| Compound | Case | Functional | Remark | Areal density of Hf(film)–Rh(electrode) contacts [per nm²] | Shortest Hf(film)–Rh(electrode) distance [angstrom] | Mean contact distance between the film's hafnium and the electrode's rhodium atoms [angstrom] |
|---|---|---|---|---|---|---|
| polar o-phase (Pca21) Hf0.5Zr0.5O2 (111) layer between two grounded Rh (111) contacts | 6 cation planes thick, ordered alloy, fcc Rh strained to fit the film, abrupt single-domain model, polarization counted from cubic fluorite, with 1/2 O added and 1/2 H added for each outermost cation at its top interface, polarized away from the top interface, at the interface that the polarization points toward | r2SCAN+rVV10 | not checked against measurements | 13.3 | 2.91 | 3.25 |